Calculated properties

MACE-MPA-0 (machine-learned potential) gives In₇NP₆ [R3m] a B0 of 70 GPa.

PET-OMAD-S (machine-learned potential) predicts that HfNb4 [C2/m] has a B0 of 133 GPa.

r²SCAN gives Au₈Ag₃ [C2/m] a B0 of 138 GPa.

r²SCAN gives KAuCdTe2 [P2/c] a B0 of 17 GPa.

PBEsol predicts that SrNb2O6 [P-31m] has a B0 of 101 GPa.

SevenNet-l3i5 (machine-learned potential) gives La4CoBi2 [P21/m] (remark: doubtful: it relaxed to a cell whose proportions differ from the given one's by over 8%) a B0 of 35 GPa.

r²SCAN gives Mo₄CuGeC₂ [P-6m2] (on the lattice of Mo4AuGeC2) a B0 of 167 GPa.

HSE06 gives TlLuTe₂ [P6₃/mmc] a B0 of 33 GPa.

GFN1-xTB (tight binding) predicts that Ir₇Sn [Fm-3m] has a B0 of 228 GPa.

r²SCAN predicts that Mn₅Ni [P-62m] has a B0 of 302 GPa.

r²SCAN predicts that Cr₂TaZrC₄ [P2/m] (remark: not the ground state) has a B0 of 249 GPa.

PET-MAD-S 1.6+D3(BJ) (machine-learned potential) gives K₂Na₂PoTe [P4/nmm] a B0 of 19 GPa.